Relaxed structures from a DFT study of AlH3(N(CH3)3) adsorbed on Al-terminated γ-TiAl(110) precovered with 8.8 Cl per nm²

They can include metastable forms and reference structures, such as a clean host or a free molecule. Learned potentials proposed many of the starting structures, and made any amorphous part.

A slab (Al49C3Cl12H12NTi36), relaxed in rev-vdW-DF2 with the first 48 atoms held:
113
Lattice="12.1905 0 0 -4.0635 11.2331 0 0 0 30" pbc="T T F"
Al 0 1.404 6
Al 4.064 1.404 6
Al 8.127 1.404 6
Al 0 4.212 6
Al 4.064 4.212 6
Al 8.127 4.212 6
Al 0 7.021 6
Al 4.064 7.021 6
Al 8.127 7.021 6
Al 0 9.829 6
Al 4.064 9.829 6
Al 8.127 9.829 6
Ti 2.032 0 7.404
Ti 6.095 0 7.404
Ti 10.159 0 7.404
Ti 2.032 2.808 7.404
Ti 6.095 2.808 7.404
Ti 10.159 2.808 7.404
Ti -2.032 5.617 7.404
Ti 2.032 5.617 7.404
Ti 6.095 5.617 7.404
Ti -2.032 8.425 7.404
Ti 2.032 8.425 7.404
Ti 6.095 8.425 7.404
Al 0 1.404 8.808
Al 4.064 1.404 8.808
Al 8.127 1.404 8.808
Al 0 4.212 8.808
Al 4.064 4.212 8.808
Al 8.127 4.212 8.808
Al 0 7.021 8.808
Al 4.064 7.021 8.808
Al 8.127 7.021 8.808
Al 0 9.829 8.808
Al 4.064 9.829 8.808
Al 8.127 9.829 8.808
Ti 2.032 0 10.212
Ti 6.095 0 10.212
Ti 10.159 0 10.212
Ti 2.032 2.808 10.212
Ti 6.095 2.808 10.212
Ti 10.159 2.808 10.212
Ti -2.032 5.617 10.212
Ti 2.032 5.617 10.212
Ti 6.095 5.617 10.212
Ti -2.032 8.425 10.212
Ti 2.032 8.425 10.212
Ti 6.095 8.425 10.212
Al 8.127 1.421 11.544
Al 4.077 9.797 11.542
Al 4.078 1.339 11.634
Al 4.087 4.176 11.592
Al 8.098 4.234 11.553
Al 4.07 6.991 11.589
Al 8.111 7.083 11.617
Al -0.036 1.481 11.692
Al -0.018 9.823 11.742
Al 8.118 9.853 11.667
Al -0.015 4.24 11.773
Al 0.023 7.007 11.756
Ti 10.062 0.03 12.892
Ti 6.109 5.622 12.923
Ti 2.231 11.164 12.915
Ti 6.204 2.755 13.001
Ti 9.98 2.908 13.043
Ti 9.953 5.646 12.99
Ti 6.023 8.423 13.007
Ti -2.057 8.464 13.047
Ti 1.866 0.103 13.129
Ti 2.215 2.784 13.095
Ti 2.221 5.563 13.111
Ti 2.168 8.394 13.051
H 6.098 4.224 14.132
Al 4.388 1.369 14.3
Al 8.16 1.402 14.414
Al 4.187 4.151 14.447
Al 8.041 4.3 14.447
Al 4.226 9.85 14.419
Al 4.151 7.005 14.577
Al 7.39 9.844 14.72
Al 11.301 1.38 14.788
Al 0.722 7.217 14.847
Al 7.197 7.056 14.919
Cl -1.648 6.899 15.016
Cl -2.366 9.858 15.093
Cl 1.425 1.75 15.193
Al -1.347 4.004 15.24
Cl 0.994 4.98 15.446
Al 1.678 9.689 15.42
H 4.896 4.143 16.002
Al 6.221 3.012 16.145
H 7.337 4.304 16.068
Cl 4.426 0.208 16.376
Cl 7.166 11.151 16.689
Cl 8.056 1.702 16.77
Cl 4.102 6.671 16.774
Cl 3.519 9.85 16.755
Cl 7.799 7.221 16.995
Cl 0.632 8.154 16.958
Cl 10.488 4.295 17.349
H 3.797 4.143 17.715
H 3.594 2.365 17.889
H 5.941 5.175 18.079
N 5.586 3.071 18.165
C 4.108 3.255 18.275
H 7.346 4.193 18.603
H 5.556 1.001 18.674
C 6.256 4.31 18.674
C 5.969 1.94 19.057
H 7.059 1.859 19.113
H 3.842 3.391 19.336
H 5.971 4.469 19.728
H 5.569 2.133 20.065

A slab (Al49C3Cl12H12NTi36), relaxed in rev-vdW-DF2 with the first 48 atoms held:
113
Lattice="12.1905 0 0 -4.0635 11.2331 0 0 0 30" pbc="T T F"
Al 0 1.404 6
Al 4.064 1.404 6
Al 8.127 1.404 6
Al 0 4.212 6
Al 4.064 4.212 6
Al 8.127 4.212 6
Al 0 7.021 6
Al 4.064 7.021 6
Al 8.127 7.021 6
Al 0 9.829 6
Al 4.064 9.829 6
Al 8.127 9.829 6
Ti 2.032 0 7.404
Ti 6.095 0 7.404
Ti 10.159 0 7.404
Ti 2.032 2.808 7.404
Ti 6.095 2.808 7.404
Ti 10.159 2.808 7.404
Ti -2.032 5.617 7.404
Ti 2.032 5.617 7.404
Ti 6.095 5.617 7.404
Ti -2.032 8.425 7.404
Ti 2.032 8.425 7.404
Ti 6.095 8.425 7.404
Al 0 1.404 8.808
Al 4.064 1.404 8.808
Al 8.127 1.404 8.808
Al 0 4.212 8.808
Al 4.064 4.212 8.808
Al 8.127 4.212 8.808
Al 0 7.021 8.808
Al 4.064 7.021 8.808
Al 8.127 7.021 8.808
Al 0 9.829 8.808
Al 4.064 9.829 8.808
Al 8.127 9.829 8.808
Ti 2.032 0 10.212
Ti 6.095 0 10.212
Ti 10.159 0 10.212
Ti 2.032 2.808 10.212
Ti 6.095 2.808 10.212
Ti 10.159 2.808 10.212
Ti -2.032 5.617 10.212
Ti 2.032 5.617 10.212
Ti 6.095 5.617 10.212
Ti -2.032 8.425 10.212
Ti 2.032 8.425 10.212
Ti 6.095 8.425 10.212
Al 4.053 6.987 11.549
Al 8.127 1.43 11.57
Al 4.059 4.176 11.626
Al 8.117 4.268 11.574
Al 4.043 9.822 11.564
Al 4.064 1.414 11.671
Al -0.025 4.19 11.689
Al 0.029 6.976 11.665
Al 8.137 7.074 11.687
Al 0.02 9.813 11.664
Al -0.008 1.385 11.768
Al 8.147 9.838 11.785
Ti 6.186 0.038 12.938
Ti 6.158 2.873 12.944
Ti 10.115 5.6 12.929
Ti 6.001 5.681 12.945
Ti 2.129 5.553 12.992
Ti 2.114 8.325 12.972
Ti 5.939 8.399 13.002
Ti 5.925 11.205 13.042
Ti 2.17 0.017 13.135
Ti 2.005 2.829 13.07
Ti 10.015 2.847 13.088
Ti -1.908 8.38 13.056
Al 8.044 1.444 14.426
Al 8.002 4.245 14.373
Al 4.008 6.984 14.434
Al 3.887 9.825 14.472
Al 0.683 9.839 14.575
Al 4.827 1.451 14.695
Al 4.729 4.221 14.752
Al 7.077 9.841 14.876
Al 11.052 1.31 15.015
Cl 1.292 4.422 15.042
Cl -1.552 6.748 14.995
Cl 2.454 1.544 15.128
Al 1.129 7.219 15.065
Cl -1.719 9.765 15.129
Al -1.219 4.012 15.176
Al 6.58 7.13 15.382
H 3.399 9.954 16.235
H 0.986 9.935 16.272
H 5.105 1.159 16.41
Cl 7.708 5.415 16.432
Al 2.192 11.128 16.574
Cl 7.934 1.478 16.839
Cl 4.726 7.247 16.769
Cl 7.727 8.783 16.773
Cl 4.243 3.925 16.862
Cl 11.817 0.997 17.03
Cl 1.133 7.034 17.212
Cl -1.352 4.33 17.289
H 0.344 9.418 18.299
H -0.283 11.1 18.305
H 2.695 8.996 18.644
N 1.818 10.931 18.585
H 5.333 1.74 18.821
C 0.433 10.405 18.767
H 3.815 10.345 19.013
C 2.796 9.962 19.156
C 5.976 0.996 19.312
H 7.01 1.355 19.304
H 0.215 10.324 19.843
H 2.602 9.829 20.233
H 5.647 0.852 20.353

A slab (Al49C3Cl12H12NTi36), relaxed in rev-vdW-DF2 with the first 48 atoms held:
113
Lattice="12.1905 0 0 -4.0635 11.2331 0 0 0 30" pbc="T T F"
Al 0 1.404 6
Al 4.064 1.404 6
Al 8.127 1.404 6
Al 0 4.212 6
Al 4.064 4.212 6
Al 8.127 4.212 6
Al 0 7.021 6
Al 4.064 7.021 6
Al 8.127 7.021 6
Al 0 9.829 6
Al 4.064 9.829 6
Al 8.127 9.829 6
Ti 2.032 0 7.404
Ti 6.095 0 7.404
Ti 10.159 0 7.404
Ti 2.032 2.808 7.404
Ti 6.095 2.808 7.404
Ti 10.159 2.808 7.404
Ti -2.032 5.617 7.404
Ti 2.032 5.617 7.404
Ti 6.095 5.617 7.404
Ti -2.032 8.425 7.404
Ti 2.032 8.425 7.404
Ti 6.095 8.425 7.404
Al 0 1.404 8.808
Al 4.064 1.404 8.808
Al 8.127 1.404 8.808
Al 0 4.212 8.808
Al 4.064 4.212 8.808
Al 8.127 4.212 8.808
Al 0 7.021 8.808
Al 4.064 7.021 8.808
Al 8.127 7.021 8.808
Al 0 9.829 8.808
Al 4.064 9.829 8.808
Al 8.127 9.829 8.808
Ti 2.032 0 10.212
Ti 6.095 0 10.212
Ti 10.159 0 10.212
Ti 2.032 2.808 10.212
Ti 6.095 2.808 10.212
Ti 10.159 2.808 10.212
Ti -2.032 5.617 10.212
Ti 2.032 5.617 10.212
Ti 6.095 5.617 10.212
Ti -2.032 8.425 10.212
Ti 2.032 8.425 10.212
Ti 6.095 8.425 10.212
Al 0.025 1.439 11.618
Al 8.106 1.408 11.607
Al 0.011 4.193 11.618
Al 4.043 4.191 11.632
Al 8.119 4.202 11.633
Al 4.072 6.98 11.596
Al 0.026 9.81 11.597
Al 8.142 9.809 11.618
Al 4.069 9.86 11.594
Al 4.067 1.38 11.664
Al 0.003 7.014 11.676
Al 8.097 7.015 11.651
Ti 10.165 0.061 12.931
Ti 6.088 2.786 12.941
Ti 2.188 8.411 12.924
Ti 6.124 5.54 13.017
Ti 10.116 5.618 13.01
Ti 6.008 8.445 12.994
Ti 2.094 11.223 13.011
Ti 9.979 2.743 13.15
Ti -2 11.182 13.098
Ti 2.063 5.569 13.226
Ti -2.172 8.354 13.237
Ti 2.153 2.771 13.363
Al 0.001 9.718 14.178
Al -0.003 1.438 14.304
Al -0.218 4.176 14.273
Al 4.221 4.199 14.313
Al 7.767 9.88 14.278
Al 0.164 7.021 14.425
Al 4.145 6.95 14.373
Al 3.796 1.261 14.815
Al 7.334 7.092 14.785
Cl 6.327 1.492 14.998
H 1.759 6.001 15
Cl 2.17 9.681 15.011
H 1.677 2.482 15.137
Al 6.948 4.434 15.209
Cl 9.569 6.656 15.191
Al 9.732 0.911 15.347
Cl -2.525 9.885 15.444
Al 5.376 9.064 15.529
Cl 9.12 3.21 15.605
Al 1.88 4.244 15.658
H 0.132 4.27 15.976
Cl 0.052 7.71 16.55
Cl 11.607 1.167 16.68
Cl 3.916 7.527 16.674
Cl 7.066 8.215 16.944
Cl 4.616 10.847 16.915
Cl 3.839 0.718 16.954
Cl 6.723 4.39 17.365
H 4.065 3.286 17.552
H 4.115 5.083 17.565
N 2.17 4.238 17.677
H 1.902 2.126 17.816
C 3.627 4.195 17.978
H 2.035 6.349 17.951
H 0.434 3.114 18.139
H 0.497 5.464 18.135
C 1.517 3.041 18.28
C 1.574 5.435 18.335
H 3.775 4.182 19.071
H 1.747 3.023 19.358
H 1.748 5.36 19.421

A slab (Al49C3Cl12H12NTi36), relaxed in rev-vdW-DF2 with the first 48 atoms held:
113
Lattice="12.1905 0 0 -4.0635 11.2331 0 0 0 30" pbc="T T F"
Al 0 1.404 6
Al 4.064 1.404 6
Al 8.127 1.404 6
Al 0 4.212 6
Al 4.064 4.212 6
Al 8.127 4.212 6
Al 0 7.021 6
Al 4.064 7.021 6
Al 8.127 7.021 6
Al 0 9.829 6
Al 4.064 9.829 6
Al 8.127 9.829 6
Ti 2.032 0 7.404
Ti 6.095 0 7.404
Ti 10.159 0 7.404
Ti 2.032 2.808 7.404
Ti 6.095 2.808 7.404
Ti 10.159 2.808 7.404
Ti -2.032 5.617 7.404
Ti 2.032 5.617 7.404
Ti 6.095 5.617 7.404
Ti -2.032 8.425 7.404
Ti 2.032 8.425 7.404
Ti 6.095 8.425 7.404
Al 0 1.404 8.808
Al 4.064 1.404 8.808
Al 8.127 1.404 8.808
Al 0 4.212 8.808
Al 4.064 4.212 8.808
Al 8.127 4.212 8.808
Al 0 7.021 8.808
Al 4.064 7.021 8.808
Al 8.127 7.021 8.808
Al 0 9.829 8.808
Al 4.064 9.829 8.808
Al 8.127 9.829 8.808
Ti 2.032 0 10.212
Ti 6.095 0 10.212
Ti 10.159 0 10.212
Ti 2.032 2.808 10.212
Ti 6.095 2.808 10.212
Ti 10.159 2.808 10.212
Ti -2.032 5.617 10.212
Ti 2.032 5.617 10.212
Ti 6.095 5.617 10.212
Ti -2.032 8.425 10.212
Ti 2.032 8.425 10.212
Ti 6.095 8.425 10.212
Al 0.025 1.44 11.618
Al 8.106 1.409 11.607
Al 0.01 4.194 11.618
Al 4.042 4.191 11.632
Al 8.119 4.203 11.633
Al 4.071 6.981 11.596
Al 8.097 7.015 11.65
Al 0.026 9.81 11.599
Al 8.142 9.811 11.617
Al 4.069 9.861 11.594
Al 4.066 1.381 11.663
Al 0.003 7.015 11.674
Ti 10.164 0.063 12.932
Ti 6.087 2.788 12.941
Ti 2.188 8.413 12.923
Ti 6.123 5.541 13.018
Ti 10.116 5.62 13.01
Ti 6.009 8.446 12.994
Ti 2.092 11.227 13.01
Ti -1.998 11.182 13.1
Ti 9.978 2.745 13.151
Ti 2.062 5.571 13.225
Ti -2.175 8.356 13.234
Ti 2.152 2.772 13.362
Al 0.003 9.718 14.185
Al -0.004 1.44 14.303
Al -0.219 4.179 14.272
Al 4.218 4.202 14.314
Al 7.768 9.882 14.277
Al 0.161 7.023 14.417
Al 4.144 6.952 14.372
Al 3.793 1.265 14.819
Al 7.332 7.093 14.787
Cl 6.319 1.496 15
H 1.75 6.004 15
Cl 2.18 9.687 15.005
H 1.673 2.483 15.134
Al 6.942 4.436 15.21
Cl 9.566 6.656 15.192
Al 9.733 0.915 15.349
Cl -2.526 9.887 15.443
Al 5.376 9.069 15.526
Cl 9.116 3.212 15.607
Al 1.881 4.245 15.656
H 0.131 4.27 15.973
Cl 0.044 7.757 16.531
Cl 11.609 1.167 16.681
Cl 3.916 7.532 16.672
Cl 7.065 8.214 16.944
Cl 4.617 10.849 16.916
Cl 3.826 0.741 16.962
Cl 6.706 4.384 17.365
H 4.048 3.306 17.601
H 4.097 5.102 17.585
N 2.151 4.257 17.679
H 1.886 2.147 17.845
H 2.009 6.371 17.917
C 3.603 4.222 18.005
H 0.41 3.135 18.128
H 0.467 5.487 18.081
C 1.491 3.068 18.289
C 1.539 5.463 18.305
H 3.731 4.227 19.101
H 1.702 3.068 19.371
H 1.69 5.405 19.395

A slab (Al49C3Cl12H12NTi36), relaxed in rev-vdW-DF2 with the first 48 atoms held:
113
Lattice="12.1905 0 0 -4.0635 11.2331 0 0 0 30" pbc="T T F"
Al 0 1.404 6
Al 4.064 1.404 6
Al 8.127 1.404 6
Al 0 4.212 6
Al 4.064 4.212 6
Al 8.127 4.212 6
Al 0 7.021 6
Al 4.064 7.021 6
Al 8.127 7.021 6
Al 0 9.829 6
Al 4.064 9.829 6
Al 8.127 9.829 6
Ti 2.032 0 7.404
Ti 6.095 0 7.404
Ti 10.159 0 7.404
Ti 2.032 2.808 7.404
Ti 6.095 2.808 7.404
Ti 10.159 2.808 7.404
Ti -2.032 5.617 7.404
Ti 2.032 5.617 7.404
Ti 6.095 5.617 7.404
Ti -2.032 8.425 7.404
Ti 2.032 8.425 7.404
Ti 6.095 8.425 7.404
Al 0 1.404 8.808
Al 4.064 1.404 8.808
Al 8.127 1.404 8.808
Al 0 4.212 8.808
Al 4.064 4.212 8.808
Al 8.127 4.212 8.808
Al 0 7.021 8.808
Al 4.064 7.021 8.808
Al 8.127 7.021 8.808
Al 0 9.829 8.808
Al 4.064 9.829 8.808
Al 8.127 9.829 8.808
Ti 2.032 0 10.212
Ti 6.095 0 10.212
Ti 10.159 0 10.212
Ti 2.032 2.808 10.212
Ti 6.095 2.808 10.212
Ti 10.159 2.808 10.212
Ti -2.032 5.617 10.212
Ti 2.032 5.617 10.212
Ti 6.095 5.617 10.212
Ti -2.032 8.425 10.212
Ti 2.032 8.425 10.212
Ti 6.095 8.425 10.212
Al 8.113 1.437 11.542
Al 4.064 9.812 11.544
Al 4.08 4.15 11.617
Al 8.121 4.242 11.589
Al 4.092 7 11.553
Al 8.103 7.058 11.592
Al 8.113 9.894 11.635
Al 0.018 1.41 11.742
Al 4.073 1.381 11.667
Al 0.037 9.753 11.692
Al -0.022 4.227 11.756
Al 0.016 6.994 11.772
Ti 9.959 0.07 12.915
Ti 6.082 5.612 12.923
Ti 2.129 11.204 12.893
Ti 2.057 2.77 13.047
Ti 6.168 2.811 13.007
Ti 2.238 5.588 12.99
Ti 2.211 8.326 13.044
Ti 5.986 8.479 13.001
Ti 10.023 2.84 13.051
Ti 9.971 5.672 13.11
Ti -2.213 8.449 13.095
Ti -1.865 11.131 13.129
H 6.093 7.01 14.132
Al 7.804 9.863 14.299
Al 7.965 1.384 14.419
Al 4.15 6.935 14.449
Al 8.004 7.083 14.447
Al 4.03 9.832 14.415
Al 8.042 4.229 14.577
Al 4.802 1.39 14.721
Al -0.721 4.019 14.846
Al 0.891 9.855 14.788
Al 4.997 4.179 14.922
Cl 1.649 4.335 15.017
Cl 2.369 1.377 15.093
Al 1.348 7.231 15.241
Cl -1.425 9.485 15.193
Al 10.511 1.552 15.422
Cl -0.993 6.256 15.445
H 7.292 7.086 16.001
H 4.856 6.931 16.07
Al 5.973 8.223 16.144
Cl 7.768 11.037 16.367
Cl 5.026 0.083 16.69
Cl 8.67 1.386 16.756
Cl 8.097 4.566 16.774
Cl 4.138 9.532 16.773
Cl -0.634 3.087 16.959
Cl 4.396 4.017 16.998
Cl 1.704 6.939 17.349
H 8.416 7.117 17.698
H 8.605 8.897 17.868
H 6.284 6.068 18.085
N 6.621 8.175 18.161
C 8.101 8.004 18.26
H 4.875 7.04 18.618
C 5.966 6.933 18.68
H 6.632 10.249 18.658
C 6.235 9.307 19.051
H 5.145 9.374 19.119
H 8.377 7.872 19.319
H 6.262 6.78 19.731
H 6.649 9.124 20.055

A slab (Al49C3Cl12H12NTi36), relaxed in rev-vdW-DF2 with the first 48 atoms held:
113
Lattice="12.1905 0 0 -4.0635 11.2331 0 0 0 30" pbc="T T F"
Al 0 1.404 6
Al 4.064 1.404 6
Al 8.127 1.404 6
Al 0 4.212 6
Al 4.064 4.212 6
Al 8.127 4.212 6
Al 0 7.021 6
Al 4.064 7.021 6
Al 8.127 7.021 6
Al 0 9.829 6
Al 4.064 9.829 6
Al 8.127 9.829 6
Ti 2.032 0 7.404
Ti 6.095 0 7.404
Ti 10.159 0 7.404
Ti 2.032 2.808 7.404
Ti 6.095 2.808 7.404
Ti 10.159 2.808 7.404
Ti -2.032 5.617 7.404
Ti 2.032 5.617 7.404
Ti 6.095 5.617 7.404
Ti -2.032 8.425 7.404
Ti 2.032 8.425 7.404
Ti 6.095 8.425 7.404
Al 0 1.404 8.808
Al 4.064 1.404 8.808
Al 8.127 1.404 8.808
Al 0 4.212 8.808
Al 4.064 4.212 8.808
Al 8.127 4.212 8.808
Al 0 7.021 8.808
Al 4.064 7.021 8.808
Al 8.127 7.021 8.808
Al 0 9.829 8.808
Al 4.064 9.829 8.808
Al 8.127 9.829 8.808
Ti 2.032 0 10.212
Ti 6.095 0 10.212
Ti 10.159 0 10.212
Ti 2.032 2.808 10.212
Ti 6.095 2.808 10.212
Ti 10.159 2.808 10.212
Ti -2.032 5.617 10.212
Ti 2.032 5.617 10.212
Ti 6.095 5.617 10.212
Ti -2.032 8.425 10.212
Ti 2.032 8.425 10.212
Ti 6.095 8.425 10.212
Al 8.126 1.43 11.555
Al 4.06 4.177 11.642
Al 8.101 4.234 11.578
Al 4.09 6.999 11.577
Al 8.131 7.056 11.641
Al 4.064 9.804 11.555
Al 0.001 1.427 11.713
Al 4.039 1.391 11.693
Al -0.024 4.24 11.708
Al 0.025 6.994 11.708
Al 0 9.807 11.713
Al 8.152 9.842 11.692
Ti 6.214 0.007 12.904
Ti 6.099 2.811 12.948
Ti 6.091 8.424 12.948
Ti 5.978 11.228 12.903
Ti 10.065 2.877 13.015
Ti 2.197 5.625 13.021
Ti 6.096 5.617 13.017
Ti 9.994 5.609 13.022
Ti 2.128 8.359 13.017
Ti 2.033 0.001 13.116
Ti 1.999 2.848 13.062
Ti -1.998 8.386 13.061
Al 8.081 1.393 14.395
Al 4.112 9.84 14.393
Al 7.99 4.215 14.456
Al 4.201 7.02 14.451
Al 4.759 1.388 14.698
Al 7.436 9.847 14.694
Al 11.064 1.313 14.878
Al 4.931 4.222 14.923
Al 7.26 7.014 14.922
Al 1.139 9.923 14.886
Cl 1.414 4.432 15.015
Cl -1.41 6.801 15.017
Cl 2.382 1.496 15.108
Cl -2.375 9.737 15.105
Al -1.162 3.995 15.155
Al 1.164 7.24 15.155
Cl 7.865 2.69 16.37
Cl 4.327 8.554 16.382
Cl 11.448 0.061 16.733
Cl 0.76 11.171 16.742
Cl 4.37 4.202 16.989
Cl 7.816 7.06 16.992
Cl -1.15 4.161 17.271
Cl 1.153 7.064 17.274
H 4.164 10.991 17.891
C 8.184 0.36 18.817
H 7.248 0.933 18.838
H 9.03 1.06 18.841
H 3.048 9.14 19.116
H 5.525 9.313 19.126
C 3.027 9.787 20.01
C 5.449 9.957 20.02
H 2.096 10.369 20.022
N 4.179 10.719 20.008
H 6.29 10.663 20.039
H 3.069 9.166 20.913
H 5.486 9.336 20.923
H 6.728 1.407 21.401
H 9.464 1.597 21.415
Al 8.15 0.704 21.68
H 4.157 10.829 22.841

A slab (Al49C3Cl12H12NTi36), relaxed in rev-vdW-DF2 with the first 48 atoms held:
113
Lattice="12.1905 0 0 -4.0635 11.2331 0 0 0 30" pbc="T T F"
Al 0 1.404 6
Al 4.064 1.404 6
Al 8.127 1.404 6
Al 0 4.212 6
Al 4.064 4.212 6
Al 8.127 4.212 6
Al 0 7.021 6
Al 4.064 7.021 6
Al 8.127 7.021 6
Al 0 9.829 6
Al 4.064 9.829 6
Al 8.127 9.829 6
Ti 2.032 0 7.404
Ti 6.095 0 7.404
Ti 10.159 0 7.404
Ti 2.032 2.808 7.404
Ti 6.095 2.808 7.404
Ti 10.159 2.808 7.404
Ti -2.032 5.617 7.404
Ti 2.032 5.617 7.404
Ti 6.095 5.617 7.404
Ti -2.032 8.425 7.404
Ti 2.032 8.425 7.404
Ti 6.095 8.425 7.404
Al 0 1.404 8.808
Al 4.064 1.404 8.808
Al 8.127 1.404 8.808
Al 0 4.212 8.808
Al 4.064 4.212 8.808
Al 8.127 4.212 8.808
Al 0 7.021 8.808
Al 4.064 7.021 8.808
Al 8.127 7.021 8.808
Al 0 9.829 8.808
Al 4.064 9.829 8.808
Al 8.127 9.829 8.808
Ti 2.032 0 10.212
Ti 6.095 0 10.212
Ti 10.159 0 10.212
Ti 2.032 2.808 10.212
Ti 6.095 2.808 10.212
Ti 10.159 2.808 10.212
Ti -2.032 5.617 10.212
Ti 2.032 5.617 10.212
Ti 6.095 5.617 10.212
Ti -2.032 8.425 10.212
Ti 2.032 8.425 10.212
Ti 6.095 8.425 10.212
Al 8.126 1.43 11.555
Al 4.06 4.177 11.641
Al 8.101 4.234 11.578
Al 4.09 6.999 11.577
Al 8.131 7.056 11.641
Al 4.064 9.804 11.554
Al 0.001 1.426 11.712
Al 4.039 1.391 11.693
Al -0.024 4.24 11.707
Al 0.025 6.994 11.708
Al 0 9.807 11.713
Al 8.151 9.842 11.692
Ti 6.213 0.007 12.903
Ti 6.098 2.811 12.948
Ti 6.09 8.423 12.947
Ti 5.977 11.228 12.903
Ti 10.064 2.876 13.015
Ti 2.197 5.625 13.021
Ti 6.096 5.617 13.017
Ti 9.994 5.608 13.022
Ti 2.128 8.358 13.016
Ti 2.031 0 13.116
Ti 1.999 2.847 13.061
Ti -1.999 8.386 13.061
Al 8.08 1.393 14.395
Al 4.111 9.84 14.393
Al 7.99 4.214 14.456
Al 4.2 7.02 14.45
Al 4.756 1.387 14.696
Al 7.433 9.846 14.696
Al 11.058 1.312 14.882
Al 4.93 4.221 14.922
Al 7.26 7.013 14.922
Al 1.134 9.922 14.882
Cl 1.413 4.432 15.014
Cl -1.411 6.802 15.016
Cl 2.378 1.496 15.107
Cl -2.379 9.738 15.106
Al -1.163 3.994 15.155
Al 1.163 7.239 15.153
Cl 7.866 2.688 16.371
Cl 4.328 8.555 16.381
Cl 11.436 0.058 16.738
Cl 0.75 11.168 16.738
Cl 4.37 4.199 16.988
Cl 7.816 7.055 16.991
Cl -1.15 4.163 17.271
Cl 1.151 7.063 17.272
H 4.129 10.988 17.898
C 8.109 0.353 18.823
H 7.17 0.923 18.809
H 8.95 1.056 18.883
H 2.974 9.127 19.069
H 5.447 9.313 19.18
H 1.98 10.346 19.942
C 2.914 9.77 19.964
N 4.059 10.709 20.012
C 5.333 9.954 20.072
H 6.168 10.664 20.127
H 2.924 9.145 20.866
H 5.338 9.329 20.974
H 6.536 1.376 21.349
H 9.267 1.591 21.48
Al 7.952 0.684 21.684
H 3.919 10.805 22.842

A slab (Al49C3Cl12H12NTi36), relaxed in rev-vdW-DF2 with the first 48 atoms held:
113
Lattice="12.1905 0 0 -4.0635 11.2331 0 0 0 30" pbc="T T F"
Al 0 1.404 6
Al 4.064 1.404 6
Al 8.127 1.404 6
Al 0 4.212 6
Al 4.064 4.212 6
Al 8.127 4.212 6
Al 0 7.021 6
Al 4.064 7.021 6
Al 8.127 7.021 6
Al 0 9.829 6
Al 4.064 9.829 6
Al 8.127 9.829 6
Ti 2.032 0 7.404
Ti 6.095 0 7.404
Ti 10.159 0 7.404
Ti 2.032 2.808 7.404
Ti 6.095 2.808 7.404
Ti 10.159 2.808 7.404
Ti -2.032 5.617 7.404
Ti 2.032 5.617 7.404
Ti 6.095 5.617 7.404
Ti -2.032 8.425 7.404
Ti 2.032 8.425 7.404
Ti 6.095 8.425 7.404
Al 0 1.404 8.808
Al 4.064 1.404 8.808
Al 8.127 1.404 8.808
Al 0 4.212 8.808
Al 4.064 4.212 8.808
Al 8.127 4.212 8.808
Al 0 7.021 8.808
Al 4.064 7.021 8.808
Al 8.127 7.021 8.808
Al 0 9.829 8.808
Al 4.064 9.829 8.808
Al 8.127 9.829 8.808
Ti 2.032 0 10.212
Ti 6.095 0 10.212
Ti 10.159 0 10.212
Ti 2.032 2.808 10.212
Ti 6.095 2.808 10.212
Ti 10.159 2.808 10.212
Ti -2.032 5.617 10.212
Ti 2.032 5.617 10.212
Ti 6.095 5.617 10.212
Ti -2.032 8.425 10.212
Ti 2.032 8.425 10.212
Ti 6.095 8.425 10.212
Al 8.126 1.432 11.555
Al 4.06 4.178 11.64
Al 8.1 4.237 11.579
Al 4.09 6.997 11.578
Al 8.129 7.056 11.643
Al 4.064 9.802 11.554
Al 0 1.426 11.714
Al 4.04 1.391 11.692
Al -0.025 4.24 11.707
Al 0.026 6.993 11.706
Al 0.001 9.808 11.715
Al 8.15 9.84 11.693
Ti 6.218 0.006 12.904
Ti 6.101 2.813 12.947
Ti 5.975 11.226 12.9
Ti 10.062 2.88 13.012
Ti 2.2 5.627 13.022
Ti 6.093 5.616 13.027
Ti 9.995 5.609 13.021
Ti 2.131 8.356 13.016
Ti 6.086 8.421 12.952
Ti 2.001 2.852 13.057
Ti -1.993 8.381 13.058
Ti -2.034 11.231 13.11
Al 8.081 1.39 14.4
Al 4.11 9.844 14.406
Al 7.988 4.209 14.463
Al 4.2 7.028 14.456
Al 4.747 1.387 14.687
Al 7.44 9.847 14.689
Al 11.07 1.316 14.865
Al 4.933 4.218 14.935
Al 7.26 7.016 14.929
Al 1.121 9.919 14.868
Cl 1.423 4.433 15.016
Cl -1.413 6.798 15.016
Cl 2.372 1.496 15.095
Cl -2.369 9.735 15.097
Al -1.162 3.994 15.151
Al 1.17 7.242 15.158
Cl 7.89 2.628 16.385
Cl 4.286 8.637 16.409
Cl 11.472 0.082 16.723
Cl 0.699 11.149 16.719
Cl 4.395 4.087 17.001
Cl 7.824 7.076 16.994
Cl -1.139 4.158 17.266
Cl 1.153 7.069 17.277
H 8.933 0.946 18.668
H 5.159 10.41 18.84
H 6.559 0.611 18.921
H 2.75 10.067 19.076
C 9.124 0.134 19.383
C 2.682 11.023 19.626
H 10.057 0.348 19.92
H 7.494 2.817 20.042
H 1.854 10.977 20.344
N 8.007 0.065 20.35
H 4.295 9.249 20.835
Al 7.828 1.886 21.322
C 4.202 10.227 21.34
H 5.132 10.45 21.877
H 9.297 2.001 21.962
H 3.374 10.191 22.058
H 6.602 1.557 22.308
